AgGaTeS (space group Pna21) by r²SCAN => rigidity modulus 19 GPa, Young modulus 51 GPa